Calculated properties

r2SCAN+U predicts that Cu3RaO4 [Cmmm, No. 65] has an average volume per atom of 16 A^3/atom.